With M08-SO, we obtain for Ga₂S₂Te in I4₁md a calculated largest eigenvalue gap in the neighborhood of the Fermi level of 5.092 eV and a calculated HOMO-LUMO energy gap ΔE_HL of 5.092 eV.